DFT results

According to GGA-PBEsol, the Ti-Ir-Co compound Ti$_4$Ir$_7$Co (C2/m, no. 12) has a volume per atom of 15.1 A^3/atom.